Computed values

ordered Mg₀.₈Zn₀.₂Se in R3m, #160, (11-20) facet, 6.2-Å-thick slab by N12-SX -> calculated lowest direct bandgap 3.537 eV
BeCdSSe in P3m1, #156, (11-20) facet, 17.1-Å-thick slab by HISS -> calculated lowest direct bandgap 2.724 eV